Calculated properties

| Formula | Space group | Method | Result |
|---|---|---|---|
| Tm2O3 | Ia-3 | DFT (r2SCAN) | mean Bader basin volume (Tm) 12.7 Å³; mean Bader basin volume (O) 14.9 Å³ |
| La$_{2}$YCu$_{2}$ | P4/mbm | DFT (r2SCAN) | permittivity at 633 nm (ε1) -7.9; permittivity at 633 nm (ε2) 11 |